* α-quartz SiO<sub>2</sub> (space group P3<sub>2</sub>21), vacancy–vacancy complex (V<sub>O</sub>–V<sub>O</sub>), charge -1, spin 1/2, about C2 symmetry, nucleus: O with 2 Si at 1.59 to 1.68 Å, 1.68 Å from the atom with the most spin, mean of 2 alike: r2SCAN on HSE06 geometries C<sub>Q</sub>(¹⁷O) -5.38 MHz, Voronoi spin population of the atom 0.022 electrons
* monoclinic HfO2 (space group P21/c), Mo on Hf's site, charge -1, spin 3/2, about C1 symmetry, nucleus: O with 2 Hf at 2.00 to 2.11 Å and 1 Mo at 2.02 Å, 2.02 Å from the atom with the most spin: r2SCAN on HSE06 geometries C<sub>Q</sub>(¹⁷O) -1.37 MHz, Voronoi spin population of the atom 0.093 electrons
* bixbyite In<sub>2</sub>O<sub>3</sub> (space group Ia-3), Cu incorporated on the In sublattice, charge -1, spin 1/2, on the In site with 6 O at a mean 2.19 Å, about C2 symmetry, nucleus: O with 3 In at 2.07 to 2.14 Å, 2.43 Å from the atom with the most spin, mean of 2 alike: DD-PBE0 on HSE06 geometries (remark: the sign means little, as η is near 1) C<sub>Q</sub>(¹⁷O) 2.57 MHz
* ZnGaInO<sub>4</sub> (space group P2/m), Zn–Mg complex (Zn<sub>Ga</sub>–Mg<sub>Zn</sub>), Ga and Zn ordered in rows, charge 0, spin 1/2, about C1 symmetry, nucleus: O with 3 Zn at 1.98 to 1.99 Å and 1 Ga at 2.00 Å, 2.63 Å from the atom with the most spin: r2SCAN on HSE06 geometries C<sub>Q</sub>(¹⁷O) -2.01 MHz, Voronoi spin population of the atom 0.086 electrons